Simulation summary

HSE06 run on Sc2Hf3N4 (space group P-3m1), Pb substitutional on Hf (3-fold site), 1 in every 12 substituted finished: substitution energy = 3.28 eV
mBEEF run on CdIn2Se4 (space group I41/amd) finished: calculated widest gap near the Fermi level = 0.798 eV, calculated gap between filled and empty levels = 0.798 eV; vs measured: CdIn2Se4 (α): band gap = 1.61 eV (83 K, indirect, unpolarized, photoconductivity)
PBEsol run on L12 Ni3Ge finished: Poisson's ratio (Hill average) = 0.303, longitudinal speed of sound in a polycrystal = 6.080 km/s, transverse speed of sound in a polycrystal = 3.231 km/s, elastic Debye temperature = 483.9 K
r²SCAN+rVV10 run on Heusler TiCo2Al (space group Fm-3m), Mo substitutional on Ti, 1 in every 8 substituted finished: substitution energy = 1.30 eV
PBEsol run on Ti5Zn2Ga5 (space group C2/m), Ta substitutional on Ti (next to 6 Ga, 2 Ti and 4 Zn), 20% Ta doping finished: density of states within about 0.4 eV of the Fermi level = 0.570 states/eV per atom
LDA (VWN) run on Rh3CuAl4 (space group Pmmm), neutral Al-on-Rh antisite (site 1 of 2), 32-atom cell finished: density of states within about 0.4 eV of the Fermi level = 0.358 states/eV per atom
PET-OMat-S (machine-learned potential) run on KCd4P3 (space group R-3m), Ga substitutional on Cd (3-fold site), 1 in every 16 substituted finished: substitution energy = 0.08 eV
optB88-vdW run on ScAgZn2 (space group Fm-3m), La substitutional on Sc, 1 in every 8 substituted (remark: doubtful: it includes the strain energy of another functional's geometry) finished: substitution energy = 0.44 eV
r²SCAN+rVV10 run on K2NaAg3C6N6 (space group P-31m), B substituting for C, 1 in 12 (remark: doubtful: it relaxed to a cell whose proportions differ from the given one's by over 8%) finished: net spin moment of the cell = 0.999 μB, largest spin moment on one atom = 0.092 μB
PBEsol+DMFT run on Sr2FeAsO6 (space group I4/m), Co substituting for Fe, 1 in 4 (remark: not the ground state) finished: largest lasting moment of a d shell in the paramagnet = 4.641 μB, largest instantaneous moment of a d shell = 4.676 μB
r2SCAN run on MgTiCu4 (space group P4/mmm) finished: density of states within about 0.4 eV of the Fermi level = 0.462 states/eV per atom, spin polarisation near the Fermi level = 16.03 %, largest spin moment on one atom = 0.458 μB
r2SCAN run on Ir5Pt (space group Cmmm) finished: volume = 14.4 Å³/atom